Computed values

Ag-Cu compound Ag7Cu2 (R-3), (0001) face, t_film = 13.6 Å
functional: HISS
computed electronic band gap: 0.00 eV

VMo2B2 (vanadium molybdenum boride) (P4/mbm), (101) face, t_film = 8.2 Å
functional: PET-OMAD-S (machine-learned potential)
surface energy: 3.69 J m⁻²